DFT results

## L12 NbZn$_{3}$
optB88-vdW//rev-vdW-DF2 results
remark: not checked against measurements
heat of formation at 298 K from harmonic phonons: -0.162 eV per atom

## CoF2 (P42/mnm)
r2SCAN+rVV10//rev-vdW-DF2 results
remark: not checked against measurements; open d shells are described poorly without a U
ΔH$_{f}$(298 K) from Co(s) and F$_{2}$(g, 1 bar), harmonic approximation: -2.292 eV per atom

## L12 trinickel silicide
rev-vdW-DF2 results
heat of formation at 298 K from harmonic phonons: -0.447 eV per atom

## V2C (Pbcn)
rev-vdW-DF2 results
remark: not checked against measurements
heat of formation at 298 K from harmonic phonons: -0.535 eV per atom

## C15 HfZn2 (Fd-3m)
optB88-vdW//rev-vdW-DF2 results
remark: not checked against measurements
heat of formation at 298 K from harmonic phonons: -0.199 eV per atom

## palladium(II) bromide (C2/c, no. 15)
RPBE//rev-vdW-DF2 results
remark: not checked against measurements; counts from a falsely ferromagnetic state of an element; has imaginary modes
ΔH$_{f}$(298 K) from Pd(s) and Br$_{2}$(g, 1 bar), harmonic approximation: -0.307 eV per atom

## aluminum bromide (P2$_{1}$/c, no. 14)
rev-vdW-DF2 results
remark: not checked against measurements
ΔH$_{f}$(298 K) from Al(s) and Br$_{2}$(g, 1 bar), harmonic approximation: -1.314 eV per atom

## vanadium(III) fluoride (R$\bar{3}$c, no. 167)
r2SCAN+rVV10//rev-vdW-DF2 results
remark: not checked against measurements; open d shells are described poorly without a U
ΔH$_{f}$(298 K) from V(s) and F$_{2}$(g, 1 bar), harmonic approximation: -3.306 eV per atom

## V$_{2}$B$_{3}$ (Cmcm, no. 63)
r2SCAN+rVV10//rev-vdW-DF2 results
remark: not checked against measurements
heat of formation at 298 K from harmonic phonons: -0.864 eV per atom

## Zr$_{7}$P$_{4}$ (C2/m, no. 12)
r2SCAN+rVV10//rev-vdW-DF2 results
remark: not checked against measurements
enthalpy of formation at 298 K from solid Zr and black phosphorus (harmonic approximation): -1.318 eV per atom

## Pd$_{5}$Al$_{3}$ (Pbam, no. 55)
optB88-vdW//rev-vdW-DF2 results
remark: counts from a falsely ferromagnetic state of an element
heat of formation at 298 K from harmonic phonons: -0.840 eV per atom

## skutterudite-type nickel triphosphide
RPBE//rev-vdW-DF2 results
remark: not checked against measurements
enthalpy of formation at 298 K from solid Ni and black phosphorus (harmonic approximation): -0.309 eV per atom

## Co23B6 (Fm-3m)
rev-vdW-DF2 results
remark: not checked against measurements; a lower electronic state may exist
heat of formation at 298 K from harmonic phonons: -0.152 eV per atom

## Ni23B6 (Fm-3m)
r2SCAN+rVV10//rev-vdW-DF2 results
remark: not checked against measurements
heat of formation at 298 K from harmonic phonons: -0.177 eV per atom

## beta-diniobium nitride (P$\bar{3}$1m, no. 162)
RPBE//rev-vdW-DF2 results
remark: not checked against measurements
ΔH$_{f}$(298 K) from Nb(s) and N$_{2}$(g, 1 bar), harmonic approximation: -0.812 eV per atom

## B31 rhodium silicide
optB88-vdW//rev-vdW-DF2 results
heat of formation at 298 K from harmonic phonons: -0.716 eV per atom